## rock-salt AgF, DFT-r2SCAN optimised crystal structure
r2SCAN+SOC + Boltzmann transport with a constant mean free path results
remark: the same calculation in r2SCAN missed its lab check; its Fermi surface is small, so slight doping could change this greatly; it has a gap, or nearly one, in some functional, so may be no metal; the lattice has imaginary phonons at 295 K in one or more functionals
ordinary R$_{H}$ at 295 K (low-field limit, negative if electron-like): -70.2 ×10⁻¹⁰ m³/C

## Lu$_{5}$Ir$_{2}$ [C2/c, monoclinic], structure optimized with r2SCAN, axes chosen so that a > c > b
PBEsol + Boltzmann transport with a constant relaxation time results
remark: the same calculation in r2SCAN missed its lab check on Hall coefficients for a constant mean free path
directional mean of the ordinary Hall coefficient for ω$_{cτ}$ ≪ 1 at 295 K (R$_{H}$ < 0 for electrons): -5.76 ×10⁻¹⁰ m³/C

## Lu5Si3 [P63/mcm], r2SCAN structure
HSE06 + Boltzmann transport with a constant mean free path results
remark: the same calculation in r2SCAN missed its lab check
ordinary R$_{H}$ (B ∥ a, B → 0, 295 K): -5.73 ×10⁻¹⁰ m³/C
low-field ordinary Hall coefficient R$_{H}$ at 295 K for B ∥ c: -26.1 ×10⁻¹⁰ m³/C
directional mean of the ordinary Hall coefficient for ω$_{cτ}$ ≪ 1 at 295 K (R$_{H}$ < 0 for electrons): -12.5 ×10⁻¹⁰ m³/C

## SrIn$_{2}$ [P6$_{3}$/mmc, hexagonal], DFT-r2SCAN optimised crystal structure
HSE06 + Boltzmann transport with a constant mean free path results
remark: the same calculation in r2SCAN missed its lab check; the mean Hall coefficient's sign depends on the scattering that is assumed; may not be converged; so anisotropic that a polycrystal's value can lie far from the mean
ordinary R$_{H}$ (B ∥ a, B → 0, 295 K): -15.9 ×10⁻¹⁰ m³/C
low-field ordinary Hall coefficient R$_{H}$ at 295 K for B ∥ c: -43.0 ×10⁻¹⁰ m³/C
directional mean of the ordinary Hall coefficient for ω$_{cτ}$ ≪ 1 at 295 K (R$_{H}$ < 0 for electrons): -24.9 ×10⁻¹⁰ m³/C

## CsCl-type SrCd, DFT-r2SCAN optimised crystal structure
HSE06 + Boltzmann transport with a constant mean free path results
remark: the same calculation in r2SCAN missed its lab check
ordinary R$_{H}$ at 295 K (low-field limit, negative if electron-like): 0.784 ×10⁻¹⁰ m³/C

## Ni$_{8}$Bi$_{8}$SI [P4, tetragonal], DFT-r2SCAN optimised crystal structure
r2SCAN+SOC + Boltzmann transport with a constant mean free path results
remark: the same calculation in r2SCAN missed its lab check; a component's sign depends on the scattering that is assumed; so anisotropic that a polycrystal's value can lie far from the mean
ordinary R$_{H}$ (B ∥ a, B → 0, 295 K): -1.60 ×10⁻¹⁰ m³/C
low-field ordinary Hall coefficient R$_{H}$ at 295 K for B ∥ c: -16.8 ×10⁻¹⁰ m³/C
directional mean of the ordinary Hall coefficient for ω$_{cτ}$ ≪ 1 at 295 K (R$_{H}$ < 0 for electrons): -6.66 ×10⁻¹⁰ m³/C

## LaIr$_{3}$B$_{2}$ [P6/mmm, hexagonal], DFT-r2SCAN optimised crystal structure
LAK + Boltzmann transport with a constant relaxation time results
remark: the same calculation in r2SCAN missed its lab check on Hall coefficients for a constant mean free path; so anisotropic that a polycrystal's value can lie far from the mean
ordinary R$_{H}$ (B ∥ a, B → 0, 295 K): 5.41 ×10⁻¹⁰ m³/C
low-field ordinary Hall coefficient R$_{H}$ at 295 K for B ∥ c: 3.85 ×10⁻¹⁰ m³/C
directional mean of the ordinary Hall coefficient for ω$_{cτ}$ ≪ 1 at 295 K (R$_{H}$ < 0 for electrons): 4.89 ×10⁻¹⁰ m³/C

## Mo3Re2C [P4132], r2SCAN structure
r2SCAN + Boltzmann transport with a constant relaxation time results
remark: this method missed its lab check on Hall coefficients for a constant mean free path
ordinary R$_{H}$ at 295 K (low-field limit, negative if electron-like): -0.168 ×10⁻¹⁰ m³/C

## LaRuGe [P4/nmm, tetragonal], DFT-r2SCAN optimised crystal structure
r2SCAN + Boltzmann transport with a constant relaxation time results
remark: this method missed its lab check on Hall coefficients for a constant mean free path; a component's sign depends on the scattering that is assumed
ordinary R$_{H}$ (B ∥ a, B → 0, 295 K): -0.736 ×10⁻¹⁰ m³/C
low-field ordinary Hall coefficient R$_{H}$ at 295 K for B ∥ c: 3.79 ×10⁻¹⁰ m³/C
directional mean of the ordinary Hall coefficient for ω$_{cτ}$ ≪ 1 at 295 K (R$_{H}$ < 0 for electrons): 0.771 ×10⁻¹⁰ m³/C

## Bi2Te3-type In$_{2}$Te$_{3}$, DFT-r2SCAN optimised crystal structure
HSE06 + Boltzmann transport with a constant mean free path results
remark: the same calculation in r2SCAN missed its lab check; without dispersion, so weakly bound layers or chains may lie too far apart; so anisotropic that a polycrystal's value can lie far from the mean
ordinary R$_{H}$ (B ∥ a, B → 0, 295 K): -0.524 ×10⁻¹⁰ m³/C
low-field ordinary Hall coefficient R$_{H}$ at 295 K for B ∥ c: -23.0 ×10⁻¹⁰ m³/C
directional mean of the ordinary Hall coefficient for ω$_{cτ}$ ≪ 1 at 295 K (R$_{H}$ < 0 for electrons): -8.01 ×10⁻¹⁰ m³/C

## La3Ta2N6 [I4/mmm], r2SCAN structure
HSE06 + Boltzmann transport with a constant mean free path results
remark: the same calculation in r2SCAN missed its lab check; so anisotropic that a polycrystal's value can lie far from the mean; numerically unsure, as it hardly conducts in one direction
ordinary R$_{H}$ (B ∥ a, B → 0, 295 K): -7.95 ×10⁻¹⁰ m³/C
low-field ordinary Hall coefficient R$_{H}$ at 295 K for B ∥ c: -12.8 ×10⁻¹⁰ m³/C
directional mean of the ordinary Hall coefficient for ω$_{cτ}$ ≪ 1 at 295 K (R$_{H}$ < 0 for electrons): -9.55 ×10⁻¹⁰ m³/C

## Li$_{2}$AgSn [F$\bar{4}$3m, cubic], DFT-r2SCAN optimised crystal structure
HSE06 + Boltzmann transport with a constant relaxation time results
remark: the same calculation in r2SCAN missed its lab check on Hall coefficients for a constant mean free path
ordinary R$_{H}$ at 295 K (low-field limit, negative if electron-like): 2.13 ×10⁻¹⁰ m³/C